DFT results

HSE06+D3 predicts that Cs1 K1 O3 Sn2 [R-3m] has a net moment of 0.00 μB/atom. r2SCAN predicts that a neutral V_Hf center in HfTiO4 (hafnium titanate) [P21212] (Hf-rich) has a defect formation energy of 15.66 eV.